trigonal KSc3Zr2N6 (space group P-3m1), face: (0 1 4) by r²SCAN, with faces that a learned potential relaxed and DFT didn't → formation energy of a 5 nm nanoparticle from MLIP-relaxed slabs (no DFT relaxation) -1.711 eV atom⁻¹
Ta5Bi2Te2 (space group P4/mmm) by r²SCAN+rVV10, with faces that a learned potential relaxed and DFT didn't → formation energy of a 5 nm nanoparticle from MLIP-relaxed slabs (no DFT relaxation) 0.005 eV atom⁻¹
orthorhombic Zn9GeS10 (space group C222_1) by r²SCAN, with faces that a learned potential relaxed and DFT didn't → formation energy of a 5 nm nanoparticle from MLIP-relaxed slabs (no DFT relaxation) -0.785 eV atom⁻¹
eulytite (bismuth orthosilicate) by r²SCAN, with faces that a learned potential relaxed and DFT didn't → formation energy of a 5 nm nanoparticle from MLIP-relaxed slabs (no DFT relaxation) -2.066 eV atom⁻¹
cubic Li2IrGe (space group F-43m) by PBEsol, with faces that a learned potential relaxed and DFT didn't → formation energy of a 5 nm nanoparticle from MLIP-relaxed slabs (no DFT relaxation) -0.317 eV atom⁻¹
rhombohedral Cu15Sn16I (space group R-3m) by r²SCAN+rVV10, with faces that a learned potential relaxed and DFT didn't → formation energy of a 5 nm nanoparticle from MLIP-relaxed slabs (no DFT relaxation) 0.114 eV atom⁻¹
tetragonal NaCa3MgRu2Si2 (space group P4/nmm) by r²SCAN+rVV10, with faces that a learned potential relaxed and DFT didn't → formation energy of a 5 nm nanoparticle from MLIP-relaxed slabs (no DFT relaxation) -0.310 eV atom⁻¹
Nb5Tl2Te2 (space group P4/mmm) by PBEsol, with faces that a learned potential relaxed and DFT didn't → formation energy of a 5 nm nanoparticle from MLIP-relaxed slabs (no DFT relaxation) -0.003 eV atom⁻¹
Na2SrGeSb2(PO4)6 (space group C2/c) by PBEsol, with faces that a learned potential relaxed and DFT didn't → formation energy of a 5 nm nanoparticle from MLIP-relaxed slabs (no DFT relaxation) -2.051 eV atom⁻¹
cubic Bi25BO40 (space group P23) by r²SCAN, with faces that a learned potential relaxed and DFT didn't → formation energy of a 5 nm nanoparticle from MLIP-relaxed slabs (no DFT relaxation) -1.215 eV atom⁻¹
Fe28Ga5Te8 (space group P4/m) by r²SCAN, with faces that a learned potential relaxed and DFT didn't → formation energy of a 5 nm nanoparticle from MLIP-relaxed slabs (no DFT relaxation) 0.128 eV atom⁻¹
FeCoPt2 (space group P4/mmm) by r²SCAN, with faces that a learned potential relaxed and DFT didn't → formation energy of a 5 nm nanoparticle from MLIP-relaxed slabs (no DFT relaxation) -0.027 eV atom⁻¹
gadolinium gallium garnet (GGG) by r²SCAN, with faces that a learned potential relaxed and DFT didn't → formation energy of a 5 nm nanoparticle from MLIP-relaxed slabs (no DFT relaxation) -2.598 eV atom⁻¹
tetragonal Ta8SbSe (space group P4) by r²SCAN, with faces that a learned potential relaxed and DFT didn't → formation energy of a 5 nm nanoparticle from MLIP-relaxed slabs (no DFT relaxation) 0.072 eV atom⁻¹
tetragonal BaFe10Ge5 (space group P4/m) by r²SCAN, with faces that a learned potential relaxed and DFT didn't → formation energy of a 5 nm nanoparticle from MLIP-relaxed slabs (no DFT relaxation) 0.114 eV atom⁻¹
orthorhombic NaMgWN3 (space group Pca2_1) by r²SCAN, with faces that a learned potential relaxed and DFT didn't → formation energy of a 5 nm nanoparticle from MLIP-relaxed slabs (no DFT relaxation) -0.672 eV atom⁻¹
La3O (space group I4/mmm) by r²SCAN, with faces that a learned potential relaxed and DFT didn't → formation energy of a 5 nm nanoparticle from MLIP-relaxed slabs (no DFT relaxation) -1.289 eV atom⁻¹
orthorhombic Ga2GeO5 (space group Pnnm) by r²SCAN, with faces that a learned potential relaxed and DFT didn't → formation energy of a 5 nm nanoparticle from MLIP-relaxed slabs (no DFT relaxation) -1.877 eV atom⁻¹
tetragonal CaDyRu2Si2 (space group P4/nmm) by r²SCAN, with faces that a learned potential relaxed and DFT didn't → formation energy of a 5 nm nanoparticle from MLIP-relaxed slabs (no DFT relaxation) -0.585 eV atom⁻¹
hexagonal tantalum monosulfide (space group P-6m2), face: (0 0 1) by r²SCAN, with faces that a learned potential relaxed and DFT didn't → formation energy of a 5 nm nanoparticle from MLIP-relaxed slabs (no DFT relaxation) -0.651 eV atom⁻¹
rhombohedral CuIn5S8 (space group R-3m) by HSEsol, with faces that a learned potential relaxed and DFT didn't → formation energy of a 5 nm nanoparticle from MLIP-relaxed slabs (no DFT relaxation) -0.583 eV atom⁻¹
tetragonal CaNiSi (space group P4/nmm) by r²SCAN, with faces that a learned potential relaxed and DFT didn't → formation energy of a 5 nm nanoparticle from MLIP-relaxed slabs (no DFT relaxation) -0.429 eV atom⁻¹
tetragonal CaCoSi (space group P4/nmm) by r²SCAN, with faces that a learned potential relaxed and DFT didn't → formation energy of a 5 nm nanoparticle from MLIP-relaxed slabs (no DFT relaxation) -0.314 eV atom⁻¹
beryl (Be3Al2Si6O18) by r²SCAN, with faces that a learned potential relaxed and DFT didn't → formation energy of a 5 nm nanoparticle from MLIP-relaxed slabs (no DFT relaxation) -2.894 eV atom⁻¹
tetragonal KPt2In2 (space group I4/mmm), face: (0 0 1) by r²SCAN+rVV10, with faces that a learned potential relaxed and DFT didn't → formation energy of a 5 nm nanoparticle from MLIP-relaxed slabs (no DFT relaxation) -0.265 eV atom⁻¹
cubic Ti6IrSi (space group Pm-3) by r²SCAN, with faces that a learned potential relaxed and DFT didn't → formation energy of a 5 nm nanoparticle from MLIP-relaxed slabs (no DFT relaxation) -0.254 eV atom⁻¹
monoclinic Fe10Si3Te3 (space group P2_1/m) by r²SCAN, with faces that a learned potential relaxed and DFT didn't → formation energy of a 5 nm nanoparticle from MLIP-relaxed slabs (no DFT relaxation) 0.125 eV atom⁻¹
Li3Pt(OH)S2 (space group Immm) by r²SCAN, with faces that a learned potential relaxed and DFT didn't → formation energy of a 5 nm nanoparticle from MLIP-relaxed slabs (no DFT relaxation) -1.164 eV atom⁻¹
GdCrO3 (space group Pnma) by BEEF-vdW, with faces that a learned potential relaxed and DFT didn't → formation energy of a 5 nm nanoparticle from MLIP-relaxed slabs (no DFT relaxation) -2.640 eV atom⁻¹
tetragonal NaGaSi2Te6 (space group I4/mcm) by PBEsol, with faces that a learned potential relaxed and DFT didn't → formation energy of a 5 nm nanoparticle from MLIP-relaxed slabs (no DFT relaxation) -0.149 eV atom⁻¹
tetragonal CoFe4Te4 (space group I4) by r²SCAN, with faces that a learned potential relaxed and DFT didn't → formation energy of a 5 nm nanoparticle from MLIP-relaxed slabs (no DFT relaxation) 0.011 eV atom⁻¹
rhombohedral Ti29O14N21 (space group R-3) by r²SCAN, with faces that a learned potential relaxed and DFT didn't → formation energy of a 5 nm nanoparticle from MLIP-relaxed slabs (no DFT relaxation) -2.236 eV atom⁻¹